Simulation summary

Crystal, Symmetry, System, Method, Remark, Result
PdRh3Y4, P4/mmm, "neutral rhodium-on-palladium antisite, 32-atom cell, from the pure elements", optB88-vdW, doubtful: it includes the strain energy of another functional's geometry, formation energy E_f 0.09 eV
GaCo3, -, "slab cut parallel to the (100) plane, about 7 Å thick", PBEsol, -, a-axis lattice constant 3.602 angstrom; unit-cell parameter b 6.772 angstrom; average nearest-neighbor distance 2.407 angstrom; separation of the outermost nuclei along the surface normal 5.626 angstrom
SrCuAsF, P4/nmm, "(100) surface, 10.2 Å film", PBEsol, -, workfunction 3.59 eV
NiUBa2O6, Fm-3m, "neutral interstitial lithium atom, 40-atom cell", BLYP+U, -, calculated E_LUMO − E_HOMO 0.000 eV
InPt4P, P4/mmm, -, r2SCAN, -, a-axis lattice constant 3.890 angstrom; c-axis length 6.930 angstrom
natrochalcite-type NaH3Co2Mo2O10, -, "copper substituting for cobalt, 1 in 4", PBEsol+DMFT, -, largest long-lived d-shell local moment in the paramagnetic state 2.840 μ_B; max. instantaneous d moment 2.871 μ_B
NiVGe(100) surface, P21/m, 10.9 Å film, N12, -, density of states within about 0.2 eV of the Fermi energy 0.780 states/eV per atom
MgSc3O, Pm-3m, -, r2SCAN, -, a-axis lattice constant 4.479 angstrom; mass per unit volume 3.237 g cm⁻³; average nearest-neighbor distance 2.425 angstrom; average distance from Mg to its 12 nearest neighbors 3.167 angstrom
AlTi2(001) surface, Pnma, 12.6 Å film, HSE06, -, density of states within about 0.2 eV of the Fermi energy 0.545 states/eV per atom
SrPbHf2O6, Cm, -, SevenNet-l3i5 (machine-learned potential), -, formation enthalpy -2.87 eV atom⁻¹
Ta2ScLuO8, C2, "neutral oxygen monovacancy (site 1 of 4), 24-atom cell, from the pure elements", PBEsol, -, formation energy E_f 5.93 eV
Pd4LaGe2, P42/mnm, "aluminum substituting for germanium, 1 in 8", r2SCAN, -, "a-axis lattice constant 7.958 angstrom; c-axis length 3.922 angstrom; doped-site bond distance d_avg, averaged over the 6 nearest neighbours 2.535 angstrom; volume change per atom 0.000 %"